DFT results

Within RPBE, phosphorus at the (001) twist boundary (Σ5) of fcc rhodium (solute coverage 1.38 atoms/nm²) (remark: the same calculation in r2SCAN missed its lab check) is found to have a segregation energy from its most stable site in bulk Rh (negative if bound) (most stable site) of -1.29 eV.